V4In3 (P6/mmm) was studied in MACE-MPA-0 (machine-learned potential) (remark: not the ground state), where its C44 equals 25.67 GPa, its ν_VRH equals 0.346, its longitudinal wave velocity of the polycrystalline aggregate equals 4.219 km/s, its polycrystalline shear wave velocity equals 2.045 km/s and its θD^el equals 259.1 K.
Within r²SCAN, Mg3CdTeS3 (R3m) (-1% strain applied along the [11-20] axis) is found to have a cell length a of 8.378 angstrom, a c-axis lattice parameter of 10.20 angstrom, a volumetric mass density of 3.311 g/cc, an average nearest-neighbor distance of 2.519 angstrom, a minimum distance from Mg to its nearest neighbors of 2.476 angstrom and a first-shell Mg bond distance (max.) of 2.714 angstrom.